Formula  System  Method  Remark  Average polar displacement of Zr along a [Å]  Mean Zr polar displacement along the b axis [Å]  Average polar displacement of Zr along c [Å]
BaZrO3 perovskite with 2 Na on Ba sites and 1 oxygen vacancy per 8 f.u.  lowest arrangement found, stress-free, space group Pmm2, pseudocubic axes a ≤ b ≤ c  DFT (PBEsol)  not checked against measurements; includes local shifts around the defects  0.022  0.000  0.000